Calculated properties

| crystal | space group | system | theory | remark | harmonic wavenumber [cm-1] |
|---|---|---|---|---|---|
| bixbyite In2O3 | Ia-3 | N_O–W_In complex, charge +2, C1 symmetry, local vibrational mode: the 3rd highest of 6, mostly of atoms other than the defect's N | PBEsol at r2SCAN's lattice | its lab check passed, but had no case like this; may lie within the host's longitudinal optical band | 631 |